r2SCAN run on HfSnS2Se2, nanosheet (remark: doubtful) finished: workfunction = 6.20 eV
PBEsol run on TaS2, nanosheet finished: workfunction = 5.98 eV
r2SCAN run on WTiTe4, nanosheet (remark: doubtful) finished: workfunction = 4.92 eV
optB86b-vdW run on MoVS4, nanosheet, +2% in-plane uniaxial strain perpendicular to the shortest lattice vector, other dimensions fixed finished: workfunction = 6.13 eV